Simulation summary

compound, symmetry, method, formation enthalpy [eV per atom]
SnSi3Ge4, P-43m, MACE-MPA-0 (machine-learned potential), 0.07